DFT results

* perovskite SrTiO3, (001) film clamped to the lattice of LaNiO3, space group I4cm: DFT (PBEsol) (remark: not checked against measurements) lowest zone-center optical phonon (20-atom cell, no LO-TO splitting) 100 cm-1, highest zone-center optical phonon (20-atom cell, no LO-TO splitting) 841 cm-1